Crystal  Space group  System  Functional  Distance from aluminum to the furthest atom in its first coordination sphere [Å]  Strain averaged over the two transverse directions [%]
ScGaAl2N4  Cm  -2% uniaxial strain along [001]  GGA-PBEsol  1.948  0.648